Calculations on simple cubic Sn with revPBE yield a calculated Eg of 0.00 eV. In experiments on Sn (α), the band gap is 0.0 eV (0 K, direct).
With revPBE+SOC, we obtain for CsTlBr2 (P-3m1) a calculated Eg of 3.22 eV.
With GGA-PBE, we obtain for Pb2TiHfO6 (Pmm2) a calculated Eg of 2.40 eV.
Calculations on NbMoNi6 (P-6m2) (external pressure of 2.5 GPa) with GGA-PBEsol yield a calculated Eg of 0.00 eV.
Calculations on WAg (Cmmm) (external pressure of 2.5 GPa) with revPBE yield a calculated Eg of 0.00 eV.
Calculations on HfZr2SnO8 (Amm2) (-0.5% biaxial strain in the (010) plane) with GGA-PBE yield a calculated Eg of 2.76 eV.
Calculations on 2H-SiC (P63mc) (+1.5% biaxial strain in the (10-10) plane, other dimensions held) with GW (G0W0 from PBEsol) yield a calculated Eg of 3.06 eV. In the lab, unstrained SiC (2H, P63mc) shows a band gap of 3.2 eV.
Calculations on In3AlPAs3 (P3m1) with HSE03 yield a calculated Eg of 0.92 eV.